Computed values

reaction Al(acac)(CH3)* → Al(CH3)* + acac* on Ru(0001), acac: acetylacetonate by RPBE//rev-vdW-DF2 => activation barrier from the adsorbed reactant 1.17 eV
CHCCHCHC(ads) → CCHCHC(ads) + CH(ads) on C49-TiSi<sub>2</sub>(021) (Si termination, a < c < b) by RPBE//rev-vdW-DF2 (remark: the barrier may be too low, as DFT didn't follow the whole path) => activation barrier from the adsorbed reactant 1.51 eV
reaction Si(CH3)2(N(CH3)2)* → N(CH3)2* + Si(CH3)2* on Mo(110) by r2SCAN+rVV10//rev-vdW-DF2 (remark: the same calculation in rev-vdW-DF2 missed its lab check) => activation barrier from the adsorbed reactant 0.75 eV
elementary reaction Rh(acac)3(ads) → Rh(acac)2(ads) + acac(ads) on the Rh(111) surface, acac: acetylacetonate by RPBE//rev-vdW-DF2 (remark: only an estimate, as no saddle converged; the reactant is unbound in this method, so this means little) => activation barrier from the adsorbed reactant 0.83 eV
the reaction CH2CHCHC* → CHCHCHC* + H* on Si-terminated hexagonal MoSi2(10-11) by rev-vdW-DF2 (remark: this method missed its lab check; the barrier may be too low, as DFT didn't follow the whole path) => activation barrier from the adsorbed reactant 0.88 eV
the reaction IrO(MeCp)* → IrO* + (MeCp)* on Ir(211) by rev-vdW-DF2 (remark: this method missed its lab check) => activation barrier from the adsorbed reactant 0.24 eV